Calculated properties

| crystal | symmetry | system | functional | remark | result |
|---|---|---|---|---|---|
| hydroxylated monoclinic HfO2(-111), with 2.3 terminal OH, 2.3 bridging OH and 2.3 H2O per nm² | - | N atom (bonded to 2 C and Hf; one of 3 alike) of intact adsorbed Hf(NEtMe)4, coverage 0.76 per nm² | PBEsol ΔSCF on r2SCAN+rVV10 geometries | its lab check passed, but had no case like this; at best metastable, as a reacted form is lower; a bond of the surface opens | N 1s core ionization energy (relative to the vacuum level of the surface with no adsorbate, calibrated using one experimental peak) 402.28 eV |
| reaction Mo(C6H6)* → Mo* + C6H6* on Mo/Si-terminated tetragonal MoSi2(110) | - | - | rev-vdW-DF2 | this method puts whole depositions too far uphill | reaction energy at infinite separation of the adsorbed species 1.71 eV |
| I-doped 2H-WS2 (P63/mmc, 6.25% of S sites substituted, 2.3×10²¹ cm⁻³) | - | neutral dopants periodically arranged in the layered bulk, cell fixed to the undoped r2SCAN+rVV10 one, spin-orbit interaction omitted | LAK on r2SCAN+rVV10 geometries | not checked against measurements | E_F − E_C (rigid-band approximation, undoped host at the same electron concentration) 0.268 eV; rigid-band density of states at the Fermi level of the undoped host at the same electron concentration 1.6e+22 per eV per cm³ |
| Zn2SnO4 (P4122) doped to 1.5×10²¹ cm⁻³ with Al on the Zn sublattice (6.25% of sites) | - | neutral dopant in a periodic supercell, site coordinated by 6 O, undoped r2SCAN lattice parameters, site symmetry 2, without SOC | LAK on r2SCAN geometries | not checked against measurements | E_F − E_C (rigid-band approximation, undoped host at the same electron concentration) 1.361 eV; rigid-band density of states at the Fermi level of the undoped host at the same electron concentration 2.2e+21 per eV per cm³ |
| hydroxylated α-Al2O3(1-102), with 4.1 terminal OH and 4.1 bridging OH per nm² | - | Cl atom (in ClH2Si; bonded to Si) of reacted SiH2Cl2 (split into ClH2Si (on O) and Cl (on Al)), coverage 0.82 per nm² | r2SCAN ΔSCF on r2SCAN+rVV10 geometries | its lab check passed, but had no case like this; other products may be lower | Cl 2p3/2 core ionization energy (relative to the vacuum level of the surface with no adsorbate, calibrated using one experimental peak) 205.98 eV |
| amorphous In-Ga-Zn oxide (In:Ga:Zn = 2:1:3) | - | O atom (bonded to 1 In, 1 Ga and 1 Zn; 1.76 Å from the defect) at interstitial H (charge -1; as a hydroxyl; nearest metals Zn at 2.4 Å, Ga at 2.4 Å, In at 2.6 Å, In at 2.8 Å and Zn at 3.0 Å) | r2SCAN | not checked against measurements; a learned potential made the glass; metals trap two of the electrons, and in HSE06 such forms are almost never as stable as charge +1; without the cell's charged background, about 0.2 eV higher per unit of positive charge; with the core hole its sign may differ | initial-state chemical shift of the O 1s binding energy from its mean in the defect-free film -0.05 eV; initial-state ΔBE(O 1s) vs. the same atom without the defect 0.09 eV |
| In-Ga-Zn oxide (amorphous, 1:2:1 metal atomic ratio) | - | In atom (bonded to 4 O; to 5 O without the defect; 2.88 Å from the defect) at an O vacancy (charge +2; the missing O was bonded to 1 In, 1 Ga and 1 Zn; nearest metals Zn at 2.4 Å, Ga at 2.8 Å, In at 2.9 Å, Ga at 3.1 Å and Ga at 3.2 Å) | r2SCAN | such values missed their lab check, which had only other elements; a learned potential made the glass; the sign means little, as η is near 1 | ¹¹⁵In quadrupolar coupling constant C_Q -193 MHz; η (EFG) 0.92 |
| gas-phase reaction SiHCl2OCH3 + CH3OH → SiHCl(OCH3)2 + HCl | - | - | transition-state theory with Eckart tunneling on ωB97M-V//ωB97X-D3(BJ) | this method missed its lab check on rates; part of the path wasn't followed, so the barrier may be higher | log₁₀ of the rate coefficient in cm³ molecule⁻¹ s⁻¹ at 100 °C in the high-pressure limit -21.6; log₁₀ of the rate coefficient in cm³ molecule⁻¹ s⁻¹ at 200 °C in the high-pressure limit -20.1; log₁₀ of the rate coefficient in cm³ molecule⁻¹ s⁻¹ at 300 °C in the high-pressure limit -19.2; log₁₀ of the rate coefficient in cm³ molecule⁻¹ s⁻¹ at 400 °C in the high-pressure limit -18.5 |
| shorted capacitor of polar (Pca21) Hf0.5Zr0.5O2 (001) on Ti-ended TiN(111) and under Nb-ended NbN(111) | - | 8 cation planes thick, ordered alloy, rock-salt TiN and rock-salt NbN strained to fit the film, abrupt single-domain model, polarization counted from cubic fluorite, polarized away from the top interface, planes counted from the interface that the polarization points away from | r2SCAN+rVV10 | not checked against measurements; an electrode reconstructed; the film became distorted at an interface | average Bader charge of the cations in cation plane 1 2.28 e; average Bader charge of the cations in cation plane 2 2.66 e; average Bader charge of the cations in cation plane 3 2.67 e; average Bader charge of the cations in cation plane 4 2.67 e; average Bader charge of the cations in cation plane 5 2.67 e; average Bader charge of the cations in cation plane 6 2.63 e |
| TiSi2 | Cmcm | Ag migration by the vacancy mechanism, on Ti's site, paired with a vacancy of Ti, axes a < c < b | PBEsol on r2SCAN geometries | not checked against measurements | vacancy–solute binding energy, positive for attraction 0.36 eV |
| reaction HCl* → Cl* + H* on Si-terminated IrSi(011) (axes b < a < c) precovered with 8.9 Cl per nm² | - | slab cell with a surface area of 1.57 nm² | harmonic transition-state theory on r2SCAN+rVV10//rev-vdW-DF2 | the same calculation in rev-vdW-DF2 missed its lab check on clean surfaces' barriers; any barrier to entering the layer is left out | log₁₀ of the reaction probability per gas-surface collision at 300 °C, without blocking by the layer -1.1 |
| first intermediate in the aqueous cleavage of the Si-C bond of SiF3-CH3 (a cluster model of a low-k organosilicate) by F⁻ | - | 6 further explicit waters, etchant at 1 mol/L, associative path; at this point: adduct | B3LYP-D4/C-PCM | - | d(Si–C) for the bond to the leaving group 1.856 Å |
| H_i near the SiO2/Si0.75Ge0.25(110) interface, Si0.75Ge0.25 coherently strained to Si | - | 0.4 Å inside a-SiO2 from interface 1, Si coordination number 1 (q = +1) and 1 (q = -1) | TASK | one site in one model; a metastable level in HSE06; the same calculation in HSE06 missed its lab check | +1/0 trap level above the Si0.75Ge0.25 valence band edge 0.67 eV |
| orthorhombic MoN | Pnma, orthorhombic | Hf_Mo defect, chemical-potential range limited by precipitation of the pure elements or by vacancies forming spontaneously, without other compounds as competing phases | RPBE on r2SCAN geometries | not checked against measurements; the perfect host can distort, which makes this less sure | defect formation energy of dissolved Hf, Mo-rich chemical potentials, bulk Hf reference -1.88 eV; defect formation energy of dissolved Hf, N-rich chemical potentials, bulk Hf reference -2.32 eV |
| diffusion of the interstitial O along the coincidence interface of Al-terminated θ-CuAl2(001) with TiN(001) | - | 1:4 coincidence cell, rotation angle 0°, TiN strained by 0.3% and 0.3% | r2SCAN | this method missed its lab check; an idealized interface | migration barrier along [010] 2.08 eV; migration barrier along [-100] 2.08 eV; lowest-direction migration energy relative to bulk 0.72 eV; migration barrier in the easiest direction minus the bulk's, plus the segregation energy 0.46 eV |
| Cr adsorbed on free-standing single-layer InSe | - | - | HSE06 | such values missed their lab check | ε(0/+) − E_v 1.67 eV; donor ionization energy (0/+) 0.60 eV; (+1/0) transition level referenced to vacuum -4.76 eV; acceptor ionization energy (-/0) 2.48 eV; E_c − ε(-/0) -0.21 eV; (0/-1) transition level referenced to vacuum -3.95 eV |